compound & symmetry & system & functional & peak p-type ZT at 600 K with the lattice thermal conductivity scaled from 300 K \\
\hline
wurtz-stannite Ag$_{2}$CdGeS$_{4}$ & - & - & derived from AMSET without the carriers' screening of phonons (r2SCAN's bands fitted to HSE06's, with spin-orbit coupling), and from the phonons' Boltzmann equation (r2SCAN) & 0.57 \\
orthorhombic zinc tin nitride & Pna2$_{1}$, #33 & - & derived from AMSET without the carriers' screening of phonons (r2SCAN's bands fitted to HSE06's, with spin-orbit coupling), and from the phonons' Boltzmann equation (r2SCAN) & 0.0469 \\
NaSbI4 & P2/c & temperature: 300 & derived from AMSET without the carriers' screening of phonons (r2SCAN's bands fitted to HSE06's, with spin-orbit coupling), and from the phonons' Boltzmann equation (r2SCAN+rVV10) & 0.3 \\
Cd2GeSiP4 & I-4 & - & derived from AMSET without the carriers' screening of phonons (r2SCAN's bands fitted to HSE06's, with spin-orbit coupling), and from the phonons' Boltzmann equation (r2SCAN) & 0.232 \\
Zn$_{2}$TeS & I-42d, #122 & temperature: 600, bands: hse06, carriers: holes, doping: 19 & derived from AMSET without the carriers' screening of phonons (r2SCAN's bands fitted to HSE06's, with spin-orbit coupling), and from the phonons' Boltzmann equation (r2SCAN) & 0.082 \\
spinel Lu$_{2}$CdSe$_{4}$ & - & - & derived from AMSET without the carriers' screening of phonons (r2SCAN's bands fitted to HSE06's, with spin-orbit coupling), and from the phonons' Boltzmann equation (r2SCAN+rVV10) & 0.177 \\
TiGeTe$_{4}$ & Cmc2$_{1}$, #36 & - & derived from AMSET without the carriers' screening of phonons (r2SCAN's bands fitted to HSE06's, with spin-orbit coupling), and from the phonons' Boltzmann equation (r2SCAN+rVV10) & 0.532 \\
MgCd$_{2}$Se$_{3}$ & Imm2, #44 & - & derived from AMSET without the carriers' screening of phonons (r2SCAN's bands fitted to HSE06's, with spin-orbit coupling), and from the phonons' Boltzmann equation (r2SCAN+rVV10) & 0.193 \\
wurtzite-stannite Cu$_{2}$MgSiSe$_{4}$ & - & - & derived from AMSET without the carriers' screening of phonons (r2SCAN's bands fitted to HSE06's, with spin-orbit coupling), and from the phonons' Boltzmann equation (r2SCAN) & 0.229 \\
ScNbPd$_{2}$Sn$_{2}$ & R3m, #160 & - & derived from AMSET without the carriers' screening of phonons (r2SCAN's bands fitted to HSE06's, with spin-orbit coupling), and from the phonons' Boltzmann equation (r2SCAN) & 0.396 \\
KPb & I41/acd & - & derived from AMSET without the carriers' screening of phonons (r2SCAN's bands fitted to HSE06's, with spin-orbit coupling), and from the phonons' Boltzmann equation (r2SCAN) & 0.593 \\
Cu2MgSiTe4 & I-42m & - & derived from AMSET without the carriers' screening of phonons (r2SCAN's bands fitted to HSE06's, with spin-orbit coupling), and from the phonons' Boltzmann equation (r2SCAN+rVV10) & 0.449 \\
TiGeO$_{3}$ & R-3, #148 & - & derived from AMSET without the carriers' screening of phonons (r2SCAN's bands fitted to HSE06's, with spin-orbit coupling), and from the phonons' Boltzmann equation (r2SCAN+U+rVV10) & 0.0245 \\
Rb2GeS3 & C2/m & temperature: 300 & derived from AMSET without the carriers' screening of phonons (r2SCAN's bands fitted to HSE06's, with spin-orbit coupling), and from the phonons' Boltzmann equation (r2SCAN) & 0.069 \\
RbK2Ag3As2 & R-3m & - & derived from AMSET without the carriers' screening of phonons (r2SCAN's bands fitted to HSE06's, with spin-orbit coupling), and from the phonons' Boltzmann equation (r2SCAN+rVV10) & 0.438 \\
CuIn$_{5}$Te$_{8}$ & P-42m, #111 & - & derived from AMSET without the carriers' screening of phonons (r2SCAN's bands fitted to HSE06's, with spin-orbit coupling), and from the phonons' Boltzmann equation (r2SCAN+rVV10) & 0.273 \\
wurtzite-derived Mg$_{2}$SbN$_{3}$ & - & - & derived from AMSET without the carriers' screening of phonons (r2SCAN's bands fitted to HSE06's, with spin-orbit coupling), and from the phonons' Boltzmann equation (r2SCAN) & 0.0112 \\
Ba$_{2}$ZnSb$_{2}$ & Ibam, #72 & - & derived from AMSET without the carriers' screening of phonons (r2SCAN's bands fitted to HSE06's, with spin-orbit coupling), and from the phonons' Boltzmann equation (r2SCAN) & 0.519 \\
CaBi$_{2}$Te$_{4}$ & R-3m, #166 & - & derived from AMSET without the carriers' screening of phonons (r2SCAN's bands fitted to HSE06's, with spin-orbit coupling), and from the phonons' Boltzmann equation (r2SCAN+rVV10) & 0.141 \\
Ge$_{2}$SiS$_{6}$ & C2/c, #15 & - & derived from AMSET without the carriers' screening of phonons (r2SCAN's bands fitted to HSE06's, with spin-orbit coupling), and from the phonons' Boltzmann equation (r2SCAN+rVV10) & 0.173 \\
Cd$_{4}$TeSe$_{3}$ & Pmm2, #25 & - & derived from AMSET without the carriers' screening of phonons (r2SCAN's bands fitted to HSE06's, with spin-orbit coupling), and from the phonons' Boltzmann equation (r2SCAN+rVV10) & 0.198 \\
Mg$_{3}$TeSe$_{2}$ & Cc, #9 & - & derived from AMSET without the carriers' screening of phonons (r2SCAN's bands fitted to HSE06's, with spin-orbit coupling), and from the phonons' Boltzmann equation (r2SCAN+rVV10) & 0.0466 \\
Sr3Ge2O7 & I4/mmm & - & derived from AMSET without the carriers' screening of phonons (r2SCAN's bands fitted to HSE06's, with spin-orbit coupling), and from the phonons' Boltzmann equation (r2SCAN+rVV10) & 0.051 \\
Ag$_{2}$BeSiTe$_{4}$ & I-4, #82 & - & derived from AMSET without the carriers' screening of phonons (r2SCAN's bands fitted to HSE06's, with spin-orbit coupling), and from the phonons' Boltzmann equation (r2SCAN+rVV10) & 0.803 \\